Calculated properties

[PBEsol] (110) Gd2Ge2O7 surface [C2/m], 11.1 Å film: electron affinity = 3.20 eV
[PBEsol] Sc2Se3 [P21/m], (010) surface, 7.6 Å film: electron affinity = 4.49 eV